DFT results

| crystal | case | functional | remark | mean height above the valence-band top of the Zr d level resonant with the conduction band [eV] | lower edge of the Zr d level in the conduction band relative to the VBM [eV] | Zr d-level top in the CB (relative to VBM) [eV] | fractional occupation of the Zr d level in the conduction band [%] | dopant (Zr) contribution to the Zr d level within the conduction band (CB) [%] |
|---|---|---|---|---|---|---|---|---|
| Zr_Zn-doped Zn₂SnO₄ (P₄₁₂₂) at 6.25% site fraction, 1.5×10²¹ Zr/cm³ | neutral impurity under periodic boundary conditions, site surrounded by 6 O, site-symmetry group 2, cell held at the undoped r2SCAN lattice, without spin-orbit coupling | HSE06 on r2SCAN geometries | not checked against measurements; another form is close in energy, and other methods may prefer it | 6.17 | 5.94 | 6.37 | 0.0 | 58 |